## YPt2Al (R-3m)
DFT-PBEsol results
density of states within about 0.2 eV of the Fermi energy: 0.472 states/eV per atom
mean Fermi speed: 6.339 10⁵ m/s
G$_{VRH}$: 43.65 GPa
polycrystalline Young's modulus (Hill): 116.5 GPa
C11: 216.9 GPa
C12: 111.9 GPa

## Ni$_{2}$FeMn (R3m)
optPBE-vdW results
remark: doubtful
density of states within about 0.2 eV of the Fermi energy: 1.374 states/eV per atom
mean Fermi speed: 2.645 10⁵ m/s
spin polarization P close to the Fermi level: -4.26 %
maximum atom-resolved spin moment: 1.068 μ_B

## Hf$_{2}$YN$_{3}$(11-20) (P-3m1), 6.5 Å film
DFT-r2SCAN results
density of states within about 0.2 eV of the Fermi energy: 0.384 states/eV per atom

## Al$_{4}$CrHf(001) (Pmma), 19.7 Å film
DFT-HSE06 results
density of states within about 0.2 eV of the Fermi energy: 0.328 states/eV per atom
spin polarization P close to the Fermi level: 4.15 %
maximum atom-resolved spin moment: 3.691 μ_B

## BiCaBa$_{2}$O$_{6}$(11-20) (R-3), 6.1 Å film
DFT-HSE06 results
density of states within about 0.2 eV of the Fermi energy: 0.606 states/eV per atom

## AgAuSc(110) (P4/mmm), 5.0 Å film
DFT-HSE06 results
density of states within about 0.2 eV of the Fermi energy: 0.582 states/eV per atom

## IrBa$_{2}$O$_{4}$ (I4/mmm)
DFT-PBEsol results
density of states within about 0.2 eV of the Fermi energy: 0.518 states/eV per atom

## BaAl2Sn2 (P4/nmm), (100) surface, 7.6 Å film
TASK results
remark: doubtful
density of states within about 0.2 eV of the Fermi energy: 0.324 states/eV per atom